[rev-vdW-DF2] Si3H8 on Ni-terminated δ-Ni2Si(100) (b < a < c setting) with 2.9 CH2CHCH2 nm⁻² preadsorbed, simulation cell of 1.05 nm² in the surface plane (remark: this method missed its lab check on clean surfaces; the layer rearranges into a higher form than its reference, and a lower one may exist; an adsorbate has partly split; it may split as it lands): Ead (negative = bound) = -2.13 eV, change in adsorption energy relative to the clean surface (positive = weaker binding) = 1.37 eV
[rev-vdW-DF2//r2SCAN+rVV10] α-quartz SiO2(0001) with 9.7 geminal silanols per nm², etch step (*O)2SiF2 + HCl(g) + NH3(g) → (*O)SiClF2 + *OH + NH3(g) (HCl breaking the Si-O back bond, with NH3 as the proton's relay), 1.44 nm² cell (remark: not checked against measurements): reaction energy from separated reactants to separated products = 0.67 eV, reaction energy from separated reactants to separated products at the most favorable site found = 0.22 eV, reaction energy from separated reactants to adsorbed products = 0.13 eV
[HISS] O vacancy with added F near the interface of SiO2 on the polar faces of Al0.25Ga0.75N, 1.0 Å into amorphous SiO2 from interface 1 (metal-polar Al0.25Ga0.75N(0001)/SiO2) (remark: one site in one model; shallow levels aren't counted): equilibrium charge state with EF = E_VBM of Al0.25Ga0.75N = 1 e, stable charge state at the CBM of Al0.25Ga0.75N = -1 e
[rev-vdW-DF2] substitutional Sc on one Si site 4.4 Å below the Si-terminated (112) surface of tetragonal WSi2: perpendicular height of scandium measured from the outermost atoms of the clean surface = -4.11 Å, distance of Sc from the ideal lattice position = 0.30 Å, nearest-neighbor Sc–W distance = 2.63 Å, nearest-neighbor Sc–Si distance = 2.66 Å, q_Bader(Sc) = 1.27 e, Δr_max (host atoms) = 0.33 Å
[HSE06] 4H-silicon carbide, pair made of the O interstitial and antisite Si on the C sublattice, 4H polytype, charge -1, spin 1/2, on the hexagonal site of C, about Cs symmetry, nucleus: C with 4 Si at 1.88 to 1.89 Å, 3.22 Å from the atom with the most spin (remark: this charge is never the stable one): ¹³C hyperfine A-tensor eigenvalue closest to zero = 26.4 MHz, ¹³C hyperfine principal value A2 (intermediate in magnitude) = 26.6 MHz, largest-magnitude principal component of the carbon-13 HFC tensor = 39.1 MHz, core-polarization correction to the ¹³C Fermi-contact hyperfine coupling = -3.67 MHz
[DD-PBE0 on HSE06 geometries] wurtzite aluminum nitride in P63mc, pair made of an Al vacancy and Al-site Sc, net charge 0, electron spin 3/2, roughly Cs local symmetry: summed spin population Σρ(Al) = 0.02 electrons, summed spin population Σρ(N) = 2.99 electrons, summed spin population Σρ(Sc) = -0.01 electrons
[DD-PBE0] hydrogen interstitial defect in amorphous In-Si-Zn oxide of metal composition In:Si:Zn = 3:1:2, average over samples (remark: a learned potential made the glass; not checked against measurements): Ec − E(+1/-1) between the ground-state sites of the two charge states (q = -1: hydride only) = -0.30 eV
[RPBE] Sc at the coincidence interface of Cu(111) with bcc Ta(110), one solute atom per 0.78 nm², matched at 14:10 surface cells, rotated by 10.2°, Ta strained by 3.1% and -2.7% (remark: not checked against measurements; an idealized interface, with no sites tried inside the Ta): energy change on moving the solute from a substitutional site in bulk Cu to the most stable segregation site = -0.34 eV
[r2SCAN ΔSCF on r2SCAN+rVV10 geometries] amorphous Al2O3 with a surface OH density of 7.2 nm⁻², C atom (bonded to 3 H and N; one of 6 alike) of intact adsorbed ZrCp(NMe2)3, 0.45 nm⁻² coverage (remark: not checked against measurements; one small patch, and a learned potential made the glass; the surface is metastable, as it has a lower form; at best metastable, as a reacted form is lower; a bond of the surface opens): C 1s core-level shift relative to C bonded to 3 H and N in gas-phase ZrCp(NMe2)3 = 0.02 eV, initial-state part of the C 1s shift (relative to C bonded to 3 H and N in gaseous ZrCp(NMe2)3) = 0.65 eV, core-hole screening (final-state) term of the C 1s binding energy shift w.r.t. C with 3 H and one N neighbors in gas-phase CpZr(NMe2)3 = -0.63 eV
[r2SCAN on HSE06 geometries] hexagonal gallium nitride, pair made of a N vacancy and N-site O, net charge +1, electron spin 1/2, roughly Cs local symmetry: summed spin population Σρ(Ga) = 0.63 electrons, summed spin population Σρ(N) = 0.30 electrons, summed spin population Σρ(O) = 0.07 electrons
[DD-r2SCAN] diamond cubic silicon, pair made of substitutional Sb and substitutional As, net magnetization 1 μB (q = +1), 0 μB (q = 0) (remark: it has rearranged away from the named sites; the pair isn't bound at some charges; one vibration describes it poorly; such values missed their lab check): dimensionless Huang–Rhys coupling constant S for the defect relaxing in charge state +1 from its charge 0 geometry = 55, accepting-mode phonon energy ħΩ for charge state +1, along the +1/0 configuration coordinate = 13 meV, accepting-mode phonon energy ħΩ for charge state 0, along the +1/0 configuration coordinate = 12 meV
[r2SCAN molecular dynamics] bare tetragonal SrTiO3(001), TiO2-ended, recoil ejection of Sr from the surface, 21.69 eV Sr recoil perpendicular to and away from the surface, site 1.85 Å below the outermost atom, 12 Sr–O surface bonds, cell area 1.21 nm², 0 K, one run: kinetic energy of Sr along the surface normal at t = 61.48 fs = 13.59 eV, kinetic energy of Sr along the surface normal at t = 69.83 fs = 12.37 eV, kinetic energy of Sr along the surface normal at t = 80.58 fs = 10.10 eV, kinetic energy of Sr along the surface normal at t = 90.57 fs = 7.88 eV, kinetic energy of Sr along the surface normal at t = 104.59 fs = 5.39 eV, kinetic energy of Sr along the surface normal at t = 121.5 fs = 3.66 eV
[TASK on r2SCAN geometries] InN:O (P6₃mc) with [O] = 8.9×10²⁰ cm⁻³ (2.78% of N sites), regularly spaced neutral dopants, constrained to the pristine r2SCAN cell, no SO coupling (remark: not checked against measurements): change in VBM energy due to doping, with the host atom cores as reference = -0.043 eV, fraction of spectral weight preserved at the valence band edge = 95 %, oxygen character of the valence band edge = 0.4 %, doping-induced conduction band edge shift (aligned at the host cores) = -0.127 eV, Bloch character retained by the conduction band edge = 99 %, oxygen character of the conduction band edge = 1.1 %
[rev-vdW-DF2] subsurface H interstitial at the Rh(211) stepped surface, areal hydrogen concentration 1.4 nm⁻², lowest-energy configuration with the atom in the first 2.15 Å below the surface (remark: this method missed its lab check on pure metals): absorption energy per H atom with respect to H2 gas (negative when exothermic) = 0.22 eV, energy difference ΔE with respect to H at the surface adsorption site = 0.81 eV
[r2SCAN-D4//ωB97X-D3(BJ)] gas-phase dissociative ionization e⁻ + BMe2(Me-amd) → BMe(Me-amd) + CH3⁺ + 2 e⁻, Me-amd: N,N'-dimethylacetamidinato (remark: not checked against measurements): 0 K thermochemical limit for the reaction = 13.30 eV
[rev-vdW-DF2//r2SCAN+rVV10] initially bare Ta(110), after adsorbing 3.3 O per nm², reaction 1/2 O2(g) → O(surface), 0.92 nm² cell (remark: r2SCAN+rVV10 missed its lab check): coverage-averaged reaction energy, 0 → this coverage = -5.12 eV, ΔEr averaged over the coverage interval starting at 1.1 nm⁻² and ending at this coverage = -5.16 eV